monoclinic ordered GeS0.25Te0.25Se0.5 [Pm] by LDA => volume 22 Å³/atom
Hf2CN [P-3m1] by LDA => volume 12 Å³/atom